Calculated properties

According to r²SCAN+rVV10, monoclinic ZnIn2TeS3 (P2/m, no. 10) has a net moment of 0.00 μB/atom. At the r²SCAN+U level, tetragonal Cs2NpO4 (I4/mmm, no. 139) shows a net moment of 0.00 μB/atom. At the r²SCAN+rVV10 level, trigonal Ni2Ga3 (P-3m1, no. 164) shows a net moment of 0.00 μB/atom. At the r2SCAN meta-GGA level, orthorhombic Sr8Cu3In4N5 (Immm, no. 71) shows a net moment of 0.00 μB/atom. At the r2SCAN meta-GGA level, M'-LuTaO4 (P2/c) shows a net moment of 0.00 μB/atom. According to r2SCAN meta-GGA, triclinic Bi8In4CrNb3O28 (P1, no. 1) (remark: the magnetic order is undecided) has a net moment of 0.02 μB/atom. At the r²SCAN+rVV10 level, orthorhombic Hf4B3C2 (Cmcm, no. 63) shows a net moment of 0.00 μB/atom. According to r2SCAN meta-GGA, tetragonal Cu4Ag (I4/m, no. 87) has a net moment of 0.00 μB/atom.